Computed values

(cyclopentadienyl)tris(dimethylamido)hafnium adsorbed on a full inhibitor layer of methanethiol (bound by MeSH + OH* → CH3S* + H2O; 3.3 per nm²), less one molecule per cell, on amorphous HfO2 with 6.7 OH per nm² (1.19 nm² cell) was studied in transition-state theory on rev-vdW-DF2//r2SCAN+rVV10 (remark: not checked against measurements; one patch of a glass that a learned potential made; with estimated vibrations), where its Arrhenius activation energy of molecular desorption at 250 °C equals 0.93 eV, its log10 of the rate constant for non-dissociative desorption in s⁻¹ at 150 °C equals 8.0, its log10 of the rate constant for non-dissociative desorption in s⁻¹ at 250 °C equals 10.2 and its log10 of the rate constant for non-dissociative desorption in s⁻¹ at 350 °C equals 11.6.
Within LAK on r2SCAN geometries, an In atom (with a share of the trapped electrons; neighbours O at 2.17, 2.18, 2.18 and 2.24 Å; nearest metal Ga at 2.62 Å; 3.84 Å from the defect) at interstitial H (charge -1; as a hydroxyl; nearest metals Ga at 2.6 Å, Ga at 2.7 Å, Zn at 2.8 Å, In at 2.9 Å and In at 3.0 Å) in amorphous InGaZnO4 of low density (5.53 g/cm³) (remark: such values missed their lab check, which had only other elements; a learned potential made the glass; metals trap two of the electrons, and in HSE06 such forms are almost never as stable as charge +1; includes a lasting rearrangement of the glass; the sign means little, as η is near 1) is found to have a ¹¹⁵In C_Q of -249 MHz and an EFG asymmetry parameter η of 0.96.
Within optB86b-vdW on r2SCAN geometries, an interstitial zinc atom in HfN (space group #225) (remark: not checked against measurements; it pushes an atom of N off its site) is found to have a dissolution energy of Zn, referenced to bulk Zn of 8.27 eV.
the reaction 16/3 CuAl2(s) + [CuCl]4(g) → 28/3 CuAl(s) + 2/3 [AlCl3]2(g) was studied in optB88-vdW//rev-vdW-DF2 (remark: this method missed its lab check, putting depositions too far uphill), where its electronic contribution to the reaction energy equals -7.03 eV, its Gibbs free energy of reaction at 200 °C and 1 bar partial pressure of each gas equals -6.38 eV, its Gibbs free energy of reaction at 300 °C and 1 bar partial pressure of each gas equals -6.25 eV and its Gibbs free energy of reaction at 400 °C and 1 bar partial pressure of each gas equals -6.12 eV.
Within PBE0-D3(BJ)/SMD//B3LYP-D4, the aqueous cleavage of the Si-N bond of Si(NH2)2F-NHSiH3 (a cluster model of silicon nitride) by water (helped by NH4⁺) (3 further explicit waters, etchant at 1 mol/L, associative path) (remark: this method missed its lab check; ωB97M-V's Si-N barriers are far below those from measured etch rates) is found to have a Gibbs free energy of activation ΔG‡ at 25 °C for the greatest climb from the reactants or any previously reached minimum of 41.6 kJ/mol and a log10 of the Eyring rate constant per bond (s⁻¹) at 25 °C and 1 M etchant of 5.5.
A surface O atom (bonded to H and Si, and to In of the adsorbate; donating an H bond to O; 0.1 Å below the adsorbate-free surface's top heavy atom) beside intact adsorbed InCl3 on silanol-terminated SiO2 (α-cristobalite, (101) face) with 4.9 single ≡Si–OH sites per nm² (coverage 0.61 per nm²) was studied in HSE06 ΔSCF on r2SCAN+rVV10 geometries (remark: its lab check passed, but had no case like this), where its oxygen 1s ionisation energy referred to the adsorbate-free surface's vacuum level after calibration against a single measured line equals 539.44 eV and its E_B(O 1s) − E_B(substrate O 1s) equals 1.49 eV.
Within r2SCAN-D4/SMD//B3LYP-D4, the HF-induced splitting of the Si–N bond in a water-solvated silicon nitride cluster (Si(NH2)2F-NHSiH3) (2 further explicit waters, etchant at 1 mol/L, associative path) (remark: this method missed its lab check; probably overstates the barrier, as another protonated group would leave first; ωB97M-V's Si-N barriers are far below those from measured etch rates) is found to have a Gibbs free energy of activation ΔG‡ at 25 °C for the greatest climb from the reactants or any previously reached minimum of 48.5 kJ/mol and a log10 of the Eyring rate constant per bond (s⁻¹) at 25 °C and 1 M etchant of 4.3.
An interstitial fluorine atom in zinc-blende Si0.5Ge0.5 (an ordered alloy, charge 0, spin 1/2, about Cs symmetry, nucleus: F with 1 Si at 1.64 Å, part of the defect, 2.2 Å from the atom with the most spin) was studied in DD-PBE0 on HSE06 geometries (remark: this charge is never the stable one), where its isotropic ¹⁹F hyperfine coupling constant equals 387 MHz, its anisotropic ¹⁹F hyperfine constant b (A∥ = a + 2b) equals 15.3 MHz and its integrated spin magnetization in the atom's Voronoi volume equals 0.034 electrons.
Within HSE06, O_i in the interfacial region of SiO2 on Si(110) (0.3 Å into the Si from interface 1, bonded to 3 Si at charge +2, bonded to 2 Si at charge 0) (remark: one site in one model; one charge is only metastable; its depth differs with its charge; this method missed its lab check; includes rebonding) is found to have a vertical CTL (+1 → 0) referenced to the Si VBM of 0.90 eV, a relaxation energy after the vertical transition from charge +1 to 0 of 2.37 eV and a ΔQ = (Σ m_i ΔR_i²)^½ between charge states +1 and 0 of 16.6 amu^½ Å.
A substitutional aluminum dopant complexed with a substitutional zinc dopant in c-Si (charge 0, spin 1/2, about Cs symmetry, nucleus: Si with 4 Si at 2.35 to 2.36 Å, 2.35 Å from the atom with the most spin, mean of 2 alike) was studied in HSE06 (remark: the cell is far too small for this state), where its integrated spin magnetization in the atom's Voronoi volume equals 0.027 electrons, its spin-up minus spin-down p occupation in the atom's PAW sphere equals 0.011 electrons and its integrated d spin density inside the atomic PAW sphere equals 0.002 electrons.
Within transition-state theory on optB88-vdW//r2SCAN+rVV10 (no better than guessing on published processes), the initial uptake of bis(ethylcyclopentadienyl)ruthenium after the inhibitor 1,2-ethanedithiol (100 Pa; a full layer wherever it stays) on uncovered Ru(0001) compared with a SiOCH surrogate, methylated amorphous SiO2 carrying 2.8 Si-bound CH3 and 1.4 OH per nm² (precursor at 10 Pa) (remark: r2SCAN+rVV10 missed its lab check on sticking probabilities; first steps on ideal surfaces, not a film's selectivity; one patch of a glass that a learned potential made; the limits are for a further step that takes 1 s or no time; the slab may have a lower form; this approach missed its lab check on selectivity; uptake on Ru(0001) is rough; uptake on SiOCH may be too high) is found to have a lower limit of log10 of the uptake-rate ratio Ru(0001)/SiOCH at 150 °C of 7.6 and an upper limit of log10 of the uptake rate on Ru(0001) over that on SiOCH at 150 °C of 11.3.
the elementary step Mo(N(CH3)2)(ads) → Mo(ads) + N(CH3)2(ads) on the Mo(110) surface was studied in harmonic transition-state theory on optB88-vdW//rev-vdW-DF2 (remark: the same calculation in rev-vdW-DF2 missed its lab check on barriers), where its lg(k_fwd/s⁻¹) at 200 °C equals 7.9, its lg(k_fwd/s⁻¹) at 300 °C equals 8.7, its lg(k_fwd/s⁻¹) at 400 °C equals 9.3 and its lg(k_rev/s⁻¹) at 300 °C, site-normalised, unit coverages equals 7.4.
An O atom (bonded to 1 In and 2 Zn; 3.91 Å from the defect) at interstitial H (charge -1; as a hydroxyl; nearest metals Zn at 2.3 Å, In at 2.6 Å, Ga at 2.7 Å, In at 2.8 Å and Ga at 2.8 Å) in amorphous oxide with a metal composition of In:Ga:Zn = 1:1:4 was studied in LAK on r2SCAN geometries (remark: such values missed their lab check; a learned potential made the glass; it may ionize in a larger cell; metals trap two of the electrons, and in HSE06 such forms are almost never as stable as charge +1), where its oxygen-17 quadrupolar coupling C_Q equals 4.54 MHz.
the conversion of cyclo[CH2CH2CH2CHCH]* to cyclo[CH2CH2CHCHCH]* + H* over Si-terminated t-MoSi2(112) (t = tetragonal) was studied in RPBE//rev-vdW-DF2 (remark: not checked against measurements; the surface itself rearranges), where its energy of reaction with all species adsorbed separately equals 0.00 eV.
Within HSE06 on r2SCAN geometries, an In atom (bonded to 6 O; 3.51 Å from the defect) at interstitial H (charge -1; as a hydroxyl; nearest metals In at 2.6 Å, In at 2.7 Å, In at 2.8 Å, In at 2.8 Å and In at 3.1 Å) in amorphous In2O3 (remark: such values missed their lab check, which had only other elements; a learned potential made the glass; it may ionize in a larger cell; metals trap two of the electrons, and in HSE06 such forms are almost never as stable as charge +1; includes a lasting rearrangement of the glass) is found to have a ¹¹⁵In C_Q of 212 MHz.
Within r²SCAN, a Ga atom (bonded to 4 O; 3.22 Å from the defect) at interstitial H (charge -1; as H on metal; nearest metals Ga at 1.5 Å, Ga at 3.0 Å, Ga at 3.1 Å, Ga at 3.1 Å and Ga at 3.2 Å) in amorphous Ga2O3 (remark: not checked against measurements; a learned potential made the glass; usually not the lowest form at this charge; without the cell's charged background, about 0.2 eV higher per unit of positive charge; with the core hole its sign may differ) is found to have a Ga 1s binding energy shift without final-state effects, relative to the Ga average in the defect-free film of 0.26 eV and an initial-state contribution to the Ga 1s binding energy shift, referenced to the same atom with no defect present of -0.03 eV.